With r²SCAN on r²SCAN+rVV10 geometries, we obtain for a C atom (bonded to O and Mo; one of 4 alike) of intact adsorbed Mo(CO)6 on pristine Cu₂O (111) facet (coverage 0.81 per nm²) (remark: another termination may be more stable; the surface is metastable, as it has a lower form; partly dissociated, with a bond stretched by over 18%; includes a rearrangement of the slab; a bond of the surface opens) a ground-state Bader charge of C of 0.88 e and a range of initial-state C 1s core-level shifts among like atoms (max − min) of 0.26 eV.
Calculations on a Ptᵢ center in sapphire (Al₂O₃) (net spin 1 μB at charge -1 and 0 μB at charge -2, in a metastable form at charge -2) with r²SCAN + one-dimensional multiphonon theory with HSE06 coupling (remark: one charge is never the lowest (negative U); depends on where the coupling is taken; such values missed their lab check badly, and real capture can be far faster) yield a σn (direct multiphonon, 300 K, q = -1) of 5.4e-16 cm².
Calculations on a surface W atom (bonded to H and 10 W, and to C of the adsorbate; level with the adsorbate-free surface's top heavy atom) beside intact adsorbed benzotriazole on adsorbate-free W (110) facet (coverage 0.88 per nm²) with RPBE ΔSCF on r²SCAN+rVV10 geometries (remark: its lab check passed, but had no case like this) yield a W 4f7/2 binding energy (referenced to the Fermi level, calibrated to one measured line) of 31.11 eV and a binding energy offset of the tungsten 4f7/2 photoemission peak from the substrate's own peak of -0.28 eV.
With RPBE, we obtain for diffusion of the pair of substitutional S and a vacancy on Si sites along the (211) twin boundary in C11b MoSi2 (remark: not checked against measurements) a migration activation energy Ea,m parallel to [1-20] of 1.62 eV, a migration activation energy Ea,m parallel to [21-5] of 1.83 eV and a minimum migration barrier over directions, relative to the bulk value of 0.58 eV.
Calculations on the band of the C-H stretch of CH3 bonded to N (the higher in wavenumber of 2 such; 2 modes per cell) at the reacting site before the step NMe2* + H* → HNMe2 (earlier: HNMe2 dissociates at a bond to H) on bare (110)-oriented Mo (1.1 nm² cell) with r²SCAN+rVV10 (remark: not checked against measurements) yield an IR intensity per cell with the field normal to the surface of 66 km/mol.
With optB86b-vdW on r²SCAN geometries, we obtain for Os migration by the vacancy mechanism in ScAl (space group Pm-3m) (starting from Os on Sc's site and a vacancy of Sc, whose lowest pair has Os moved to Al's site, rich limits set by the pure elements or spontaneous vacancies, ignoring other compounds) (remark: the same calculation in r2SCAN missed its lab check; diffusion in real samples may be far faster) a Q with thermal equilibrium vacancies (Sc-rich limit) of 2.29 eV and a Q with thermal equilibrium vacancies (Al-rich limit) of 1.33 eV.
Calculations on a Fe_Li center in trigonal LiNbO₃ with r2SCAN (remark: this charge state isn't settled) yield a Bader charge on Fe for defect charge state q = +5 of 2.01 e.
With r²SCAN on HSE06 geometries, we obtain for the S_Si–Pt_Si center in diamond cubic Si (charge +1, spin 1/2, about C1 symmetry, nucleus: S with 3 Si at 2.33 Å and 1 Pt at 2.45 Å, part of the defect, 2.45 Å from the atom with the most spin) (remark: rough, as it's sensitive to the k-mesh; the isotropic part lacks core polarization) a ³³S hfcc a_iso of -2.82 MHz and a b(³³S) [A∥ = a + 2b] of -0.67 MHz.
With HSE06 on r²SCAN geometries, we obtain for a Ga atom (bonded to 4 O; 2.61 Å from the defect) at interstitial H (charge -1; as a hydroxyl; nearest metals Zn at 2.4 Å, In at 2.6 Å, Ga at 2.6 Å, In at 2.7 Å and In at 2.9 Å) in amorphous 3:1:1 indium-gallium-zinc oxide (remark: such values missed their lab check; a learned potential made the glass; metals trap two of the electrons, and in HSE06 such forms are almost never as stable as charge +1; includes a lasting rearrangement of the glass) a ⁷¹Ga C_Q of -7.5 MHz.
Calculations on the oxidation of SiH(SiH₃)(OH)-SiH₃ (a cluster analogue of silicon) at its Si-Si linkage by H₂O₂ plus NH₃ in aqueous media (3 further explicit waters, etchant at 1 mol/L, its parts already together, multistep oxidation) with ωB97M-V/SMD//B3LYP-D4 (remark: this method missed its lab check) yield a reactant-complex free energy at 25 °C, referenced to the free reactants of 21.8 kJ/mol, a Gibbs free energy of the first transition state (Si-O bond formation and H transfer) relative to the separated reactants at 25 °C of 38.1 kJ/mol, a Gibbs free energy change for forming the intermediate adduct from the separated reactants at 25 °C of 26.2 kJ/mol, a relative Gibbs energy of TS2 at 25 °C (forming Si-O, breaking Si-Si and O-O, transferring H, separated reactants = 0) of 48.5 kJ/mol and a relative Gibbs energy of the post-reaction complex (25 °C, separated reactants as zero) of -506.7 kJ/mol.
Calculations on an ordered monolayer of the phosphonic acid C12H27O3P (R-PO(OH)2 → RPO3* + H2, R = dodecyl) on Ag(111) (clean surface) (3.97 molecules per nm², 2 per cell) with rev-vdW-DF2 (remark: this kind of calculation missed its lab check; such tilts were far too large) yield a mean polar angle of the tail axes w.r.t. the surface normal of 46 deg.
With PBEsol, we obtain for the band of the Si-O stretch of OH bonded to Si (mixed with the bend of OH bonded to Si; motion of the slab's own bonds; the lower in wavenumber of 2 such; 2 modes per cell) at the reacting site before the step O-SiMe3* + ZrCp(NMe2)3 → O-Zr(C5H5)(NMe2)2* + SiMe3(NMe2) (earlier: SiMe3(NMe2) binds at O-H and loses NMe2 as HNMe2) on OH-terminated α-cristobalite SiO₂(101) with 4.9 single Si-OH groups per nm² (1.6 nm² cell) (remark: not checked against measurements) an IR intensity per cell with the field normal to the surface of 160 km/mol.
Calculations on the gas-phase silylation Hf(N(CH3)2)3Cp + SiH4 → Hf(N(CH3)2)3(SiH3) + CpH with transition-state theory with Eckart tunneling on PW6B95-D3(BJ)//ωB97X-D3(BJ) (remark: not checked against measurements) yield a log10(k∞/cm³ molecule⁻¹ s⁻¹) at 100 °C of -46.1, a log10(k∞/cm³ molecule⁻¹ s⁻¹) at 200 °C of -39.1, a log10(k∞/cm³ molecule⁻¹ s⁻¹) at 300 °C of -34.6 and a log10(k∞/cm³ molecule⁻¹ s⁻¹) at 400 °C of -31.4.
With RPBE//rev-vdW-DF2, we obtain for H_ad on the Si-terminated NiSi₂(111) slab already carrying 9.5 Cl adatoms per nm² (1.15 nm² cell) (remark: the same calculation in rev-vdW-DF2 missed its lab check on clean surfaces; the surface itself rearranges) an energy of formation from H₂(g) of 0.04 eV and a shift in adsorption energy vs. the clean surface (positive if weaker) of 0.26 eV.
With rev-vdW-DF2, we obtain for the reaction Ti(CH3CH(CH3)O)4* → Ti(CH3CH(CH3)O)3(CH3C(CH3)O)* + H* on Si/Ti-terminated C54-TiSi2(131) (axes a < b < c) (remark: this method puts whole depositions too far uphill) a reaction energy with each species adsorbed separately of 0.19 eV.
Calculations on an O atom (bonded to 1 In and 2 Ga; 3.14 Å from the defect) at interstitial H (charge +1; as a hydroxyl; nearest metals Ga at 2.4 Å, Zn at 2.6 Å, Ga at 2.7 Å, Ga at 3.3 Å and In at 3.4 Å) in amorphous 1:2:1 indium-gallium-zinc oxide with LAK on r²SCAN geometries (remark: such values missed their lab check; a learned potential made the glass; the sign means little, as η is near 1) yield a ¹⁷O quadrupole coupling constant (C_Q) of -3.49 MHz.